Computed values

| Formula | Case | Method | Remark | QCC C_Q for In-115 [MHz] | Quadrupole asymmetry parameter η |
|---|---|---|---|---|---|
| amorphous InGaZnO4 | In atom (bonded to 5 O; 2.76 Å from the defect) at an O vacancy holding one H (charge -1; as H on metal; the missing O was bonded to 2 In and 1 Ga; nearest metals Ga at 2.1 Å, Ga at 2.3 Å, In at 2.6 Å, In at 2.8 Å and In at 3.5 Å) | r²SCAN | such values missed their lab check, which had only other elements; a learned potential made the glass; it may ionize in a larger cell; metals trap two of the electrons, and in HSE06 such forms are almost never as stable as charge +1 | 303 | 0.54 |